Q: What does TPSS give for neutral $\mathrm{Se_{W}}$ in ordered W$_{0.5}$Mo$_{0.5}$Se$_2$ [P$\bar{6}$m2] (24-atom supercell, referenced to the pure elements) (remark: doubtful: it includes the strain energy of another functional's geometry)?
A: The formation energy E$_f$ is 4.81 eV.

Task: estimate the RPBE result for neutral $\mathrm{V_{Sn}}$ in a sheet of ordered Sn$_{0.5}$Ge$_{0.5}$Se$_2$ (36-atom supercell, referenced to the pure elements) (remark: doubtful: it includes the strain energy of another functional's geometry).
Answer: formation energy E$_f$ 3.32 eV

Task: estimate the SevenNet-l3i5+D3(BJ) (machine-learned potential) result for neutral $\mathrm{O_{i}}$ in Sb$_2$SeTe$_2$ [P1] (30-atom supercell, referenced to the pure elements).
Answer: formation energy E$_f$ -0.95 eV

Task: estimate the PET-OMat-S (machine-learned potential) result for a neutral Nb vacancy in FeNbSe4 [P-6m2] (24-atom cell, from the pure elements) (remark: doubtful: it includes the strain energy of another functional's geometry).
Answer: formation energy E$_f$ 4.01 eV

Q: What does DFT (PBEsol) give for neutral $\mathrm{Ru_{P}}$ in skutterudite LaRu$_4$P$_{12}$ (34-atom supercell, referenced to the pure elements)?
A: The formation energy E$_f$ is 3.32 eV.

Q: What does DFT (PBEsol) give for a neutral In vacancy in InGa3As4 [Amm2] (32-atom cell, from the pure elements)?
A: The formation energy E$_f$ is 2.80 eV.

Task: estimate the DFT (PBEsol) result for a neutral N vacancy (next to 3 Ti and 3 Zr) in ZrTi2N3 [P-3m1] (24-atom cell, from the pure elements).
Answer: formation energy E$_f$ 3.20 eV

Task: estimate the r2SCAN meta-GGA result for neutral $\mathrm{V_{Ta}}$ in TaNb$_3$C$_3$ [R3m] ((0001) biaxial strain ε = +1.5% (indexed on the ordered crystal's axes), 28 atoms per cell, elemental reference states).
Answer: formation energy E$_f$ 4.56 eV

Q: What does DFT (PBEsol) give for neutral $\mathrm{V_{Sn}}$ (site 2 of 3) in ordered Sn$_{0.3125}$Ge$_{0.6875}$ [Pmm2] (32-atom simulation cell, Sn-rich chemical potentials)?
A: The formation energy E$_f$ is 2.07 eV.

Task: estimate the MACE-MPA-0 (machine-learned potential) result for neutral $\mathrm{V_{Si}}$ (site 4 of 4) in Si (silicon) [C2/m] (48-atom supercell, referenced to the pure elements).
Answer: formation energy E$_f$ 2.28 eV

Task: estimate the r2SCAN+rVV10 result for a neutral Mg vacancy in MgIn2 [C2/m] (27-atom cell, In-rich) (remark: doubtful: it includes the strain energy of another functional's geometry).
Answer: formation energy E$_f$ 0.47 eV

Q: What does DFT (PBE) give for neutral $\mathrm{V_{O}}$ (site 3 of 3) in KLaTi$_2$O$_6$ [Amm2] (30-atom supercell, referenced to the pure elements)?
A: The formation energy E$_f$ is 4.52 eV.